Simulation summary

At the DFT-PBEsol level, Al4CaNa (space group F-43m) shows a ΔEf of -0.12 eV/atom.
At the r2SCAN+rVV10 level, As2BK2Li (space group Pmmn) shows a ΔEf of -0.36 eV/atom.